Compound; Space group; Case; Functional; Result; expt.
Y6PtI10; P-1; -; an independent-particle absorption spectrum (r2SCAN+rVV10, shifted to HSE06's gap); "birefringence at 589 nm 0.221; refractive index at 589 nm 2.20; calculated height of the onset of absorption above the band gap 0.14 eV"; -
Ca2N3V; P-1, triclinic; -; G0W0@r2SCAN (without spin-orbit coupling, for such light atoms); "calculated least direct gap by G0W0 with spin-orbit coupling 2.70 eV; calculated excess of the least direct gap over the band gap by G0W0 with spin-orbit coupling 0.10 eV"; -
half-Heusler RhSbZr; -; -; r2SCAN, of the electrons alone, at long wavelengths; "refractive index 3.887; birefringence 0.000"; -
BaNb4O6; P4/mmm, tetragonal; -; anisotropic Eliashberg theory in r2SCAN; superconducting temperature by anisotropic Eliashberg theory in r2SCAN 0.0 K; -
AsBa3Br3; P2/m, monoclinic; -; r2SCAN+rVV10; "change of the mean refractive index with pressure 53.31 10⁻³ per GPa; largest stress-optic coefficient 72.54 per TPa"; -
HgNa4SbTl; R3m, rhombohedral; -; GGA-PBE; magnetic moment 0.00 μB per atom; -
Al2MgS4; C2/m, monoclinic; -; r2SCAN+rVV10; magnetic moment 0.00 μB per atom; -
spinel Al2Se4Zn; -; -; r2SCAN+rVV10; electron effective mass 0.43 electron masses; -
LaIr3Zn2; P6/mmm; -; r²SCAN; "density 13.46 g/cm³; energy above competing phases 37 meV/atom; cohesive energy 5.22 eV/atom; states at Fermi level 0.64 per eV per atom"; -
AlCu3Sn; P-6m2, hexagonal; -; r²SCAN; "phonon-limited resistivity at 300 K along the best direction in r2SCAN 5.95 μΩ cm; ratio of the highest to the lowest resistivity by direction in r2SCAN 1.2; phonon-limited resistivity at 77 K by Ziman's formula in r2SCAN 1.11 μΩ cm; rise of the phonon-limited resistivity with temperature at 300 K in r2SCAN 0.357 % per K; Drude lifetime of the electrons at 300 K in r2SCAN 18.1 fs; plasma energy in r2SCAN 6.55 eV"; -
BaCN2; Pnma, orthorhombic; -; r2SCAN+rVV10; "density 3.83 g/cm³; energy above competing phases 25 meV/atom; cohesive energy 5.85 eV/atom"; BaCN2 (orthorhombic, Pn21a or Pnma): density = 3.11 g/cm³ (single crystal, X-ray density, X-ray diffraction)
Cs2F6Ni; Fm-3m, cubic; -; the Bethe-Salpeter equation (on r2SCAN's bands); "binding energy of the lowest singlet exciton by the Bethe-Salpeter equation 4.670 eV; height of the first bright exciton above the lowest singlet 2551 meV; total oscillator strength of the first bright exciton 0.60 per nm³; height of the lowest singlet exciton above the lowest triplet 635.3 meV"; -
Be4S5Zn; Cm, monoclinic; temperature: 300, bands: hse06, carriers: holes, doping: 19; AMSET (r2SCAN's bands fitted to HSE06's, with spin-orbit coupling); "Seebeck coefficient with 10¹⁹ holes per cm³ at 300 K by AMSET 299 μV/K; peak power factor with holes at 300 K by AMSET 10.8 μW/(cm K²); peak figure of merit with holes at 300 K for an assumed lattice 0.26"; -
InPS4; I-4, tetragonal; -; r2SCAN, of the electrons alone, at long wavelengths; "birefringence 0.057; refractive index 2.306"; refractive index = 2.3784 (at 577 nm, in the basal plane)
Pd5Se2Tl3; I4/mmm, tetragonal; -; phonons alone in r2SCAN, at 300 K; mean free path of electrons at 300 K in r2SCAN 6.5 nm; -
In3LuY3Zr; P-31m, trigonal; -; r²SCAN; volume 27.4 Å³ per atom; -